- Au3Nb2Ta (P4/mmm): DFT-PBEsol elastic constant C33 287.6 GPa, elastic constant C44 127.1 GPa, Drude plasma energy (mean over directions) 6.815 eV, Drude plasma energy (in the basal plane) 7.630 eV, Drude plasma energy (along c) 4.785 eV, resistivity times mean free path, ρλ (mean over directions) 7.050 10⁻¹⁶ Ω m²